First-principles data

1. Sc<sub>3</sub>AlN<sub>4</sub> in P2/m: r²SCAN mass per unit volume 4.209 g/cm3, average distance from each atom to its closest neighbor 2.166 Å, cell parameter a 5.417 Å, lattice parameter b 3.117 Å, lattice constant c 10.33 Å, lattice angle β of the conventional cell 99.86 deg
2. MnCo in Pm-3m: GGA-PBEsol mass per unit volume 8.533 g/cm3, average distance from each atom to its closest neighbor 2.433 Å, cell parameter a 2.809 Å, ⟨d<sub>NN</sub>⟩ (Co site, 8-fold coordination) 2.433 Å
3. Ca<sub>8</sub>Mg<sub>6</sub>AlCd in Cmmm: r²SCAN mass per unit volume 2.101 g/cm3, average distance from each atom to its closest neighbor 3.354 Å, cell parameter a 7.750 Å, lattice parameter b 15.72 Å, lattice constant c 7.858 Å, ⟨d<sub>NN</sub>⟩ (Mg site, 8-fold coordination) 3.402 Å
4. Ni<sub>3</sub>GeS<sub>4</sub> in Pc: r²SCAN mass per unit volume 4.801 g/cm3, average distance from each atom to its closest neighbor 2.158 Å, cell parameter a 6.222 Å, lattice parameter b 7.302 Å, lattice constant c 6.128 Å, lattice angle β of the conventional cell 110.5 deg
5. Ag<sub>4</sub>SnTe<sub>4</sub> in I-42m: r²SCAN mass per unit volume 6.450 g/cm3, average distance from each atom to its closest neighbor 2.814 Å, cell parameter a 6.375 Å, lattice constant c 13.44 Å, ⟨d<sub>NN</sub>⟩ (Sn site, 4-fold coordination) 2.972 Å
6. CsMg<sub>4</sub>SbP<sub>2</sub> in P4/mmm: HSE mass per unit volume 3.097 g/cm3, average distance from each atom to its closest neighbor 2.779 Å, cell parameter a 4.489 Å, lattice constant c 11.01 Å, ⟨d<sub>NN</sub>⟩ (P site, 4-fold coordination) 2.553 Å
7. perovskite-type Mn<sub>4</sub>C in Pm-3m, under uniaxial strain of +1.2% in the [001] direction: GGA-PBEsol (remark: doubtful) mass per unit volume 7.404 g/cm3, average distance from each atom to its closest neighbor 2.017 Å, minimum first-shell coordination distance d<sub>min</sub> of C 1.858 Å, maximum distance from C to its first-shell neighbors 1.883 Å, average transverse strain -0.140 %
8. Pb4SiGe3 in Pmm2: r²SCAN mass per unit volume 7.379 g/cm3, average distance from each atom to its closest neighbor 2.694 Å, cell parameter a 3.816 Å, lattice parameter b 3.969 Å, lattice constant c 15.97 Å, ⟨d<sub>NN</sub>⟩ (Pb site, 4-fold coordination) 3.139 Å
9. SrCaO<sub>2</sub> in P-3m1, P-3m1 chemical order, 38% hetero-pairs: HSE mass per unit volume 4.336 g/cm3, average distance from each atom to its closest neighbor 2.471 Å, cell parameter a 3.427 Å, lattice constant c 24.05 Å
10. Ga2Al4As3N3 in P3m1: r²SCAN mass per unit volume 4.424 g/cm3, average distance from each atom to its closest neighbor 2.094 Å, cell parameter a 3.540 Å, lattice constant c 17.78 Å, ⟨d<sub>NN</sub>⟩ (N site, 4-fold coordination) 2.058 Å
11. BaCaSn<sub>2</sub>O<sub>6</sub> in Amm2: r²SCAN mass per unit volume 6.216 g/cm3, average distance from each atom to its closest neighbor 2.154 Å, cell parameter a 8.149 Å, lattice parameter b 5.764 Å, lattice constant c 5.810 Å, ⟨d<sub>NN</sub>⟩ (Sn site, 6-fold coordination) 2.045 Å
12. Nb<sub>2</sub>CoAl<sub>4</sub> in Cm, AFM, alternating (001) planes: r²SCAN mass per unit volume 5.434 g/cm3, average distance from each atom to its closest neighbor 2.611 Å
13. Zr<sub>4</sub>TiSe<sub>5</sub> in C2/m: r²SCAN mass per unit volume 6.245 g/cm3, average distance from each atom to its closest neighbor 2.639 Å, cell parameter a 11.58 Å, lattice parameter b 5.310 Å, lattice constant c 7.401 Å, lattice angle β of the conventional cell 109.3 deg
14. Au<sub>4</sub>Ag<sub>2</sub>Li<sub>3</sub> in C2/m: GGA-PBEsol mass per unit volume 11.96 g/cm3, average distance from each atom to its closest neighbor 2.759 Å, cell parameter a 11.93 Å, lattice parameter b 3.974 Å, lattice constant c 6.321 Å, lattice angle β of the conventional cell 108.2 deg
15. Mn<sub>8</sub>CoNi<sub>3</sub>Al<sub>4</sub> in P-43m, under uniaxial strain of +1.6% in the [110] direction: GGA-PBEsol (remark: doubtful) mass per unit volume 7.036 g/cm3, average distance from each atom to its closest neighbor 2.454 Å, minimum first-shell coordination distance d<sub>min</sub> of Co 2.445 Å, maximum distance from Co to its first-shell neighbors 2.473 Å, average transverse strain -0.522 %
16. La3AgN3 in P4/mmm: r²SCAN mass per unit volume 7.226 g/cm3, average distance from each atom to its closest neighbor 2.353 Å, cell parameter a 3.763 Å, lattice constant c 9.194 Å, ⟨d<sub>NN</sub>⟩ (Ag site, 2-fold coordination) 2.118 Å
17. GaAl<sub>4</sub>N<sub>2</sub>P<sub>3</sub> in R3m: r²SCAN mass per unit volume 3.039 g/cm3, average distance from each atom to its closest neighbor 2.101 Å, cell parameter a 3.576 Å, lattice constant c 44.18 Å, ⟨d<sub>NN</sub>⟩ (P site, 4-fold coordination) 2.290 Å
18. HfTaMn<sub>2</sub> in I4<sub>1</sub>/amd: GGA-PBEsol mass per unit volume 13.51 g/cm3, average distance from each atom to its closest neighbor 2.621 Å, cell parameter a 6.136 Å, lattice constant c 12.26 Å
19. RbIrBiO<sub>6</sub> in P312: r²SCAN mass per unit volume 5.962 g/cm3, average distance from each atom to its closest neighbor 2.056 Å, cell parameter a 5.490 Å, lattice constant c 6.216 Å, ⟨d<sub>NN</sub>⟩ (Bi site, 6-fold coordination) 2.173 Å
20. C<sub>7</sub>H<sub>10</sub>Se<sub>5</sub> in P1: r²SCAN+rVV10 mass per unit volume 2.861 g/cm3, average distance from each atom to its closest neighbor 1.294 Å, cell parameter a 6.021 Å, lattice parameter b 6.987 Å, mean radius of the first coordination shell around the selenium site 1.803 Å
21. Tl<sub>2</sub>SCl<sub>4</sub>Br<sub>2</sub> in I4/mmm: HSE mass per unit volume 4.774 g/cm3, average distance from each atom to its closest neighbor 2.620 Å, cell parameter a 7.129 Å, lattice constant c 10.16 Å, ⟨d<sub>NN</sub>⟩ (Tl site, 12-fold coordination) 3.579 Å
22. Zr<sub>4</sub>Li in C2/m: r²SCAN mass per unit volume 5.720 g/cm3, average distance from each atom to its closest neighbor 2.901 Å, cell parameter a 11.26 Å, lattice parameter b 3.273 Å, lattice constant c 7.905 Å, lattice angle β of the conventional cell 132.2 deg
23. ZrZn<sub>2</sub>Ga in P6<sub>3</sub>/mmc: r²SCAN mass per unit volume 7.212 g/cm3, average distance from each atom to its closest neighbor 2.616 Å, cell parameter a 4.214 Å, lattice constant c 8.736 Å, ⟨d<sub>NN</sub>⟩ (Zn site, 11-fold coordination) 2.772 Å
24. CaBi<sub>2</sub>O<sub>4</sub> in Fd-3m: GGA-PBEsol mass per unit volume 7.155 g/cm3, average distance from each atom to its closest neighbor 2.309 Å, cell parameter a 9.897 Å, ⟨d<sub>NN</sub>⟩ (Bi site, 6-fold coordination) 2.402 Å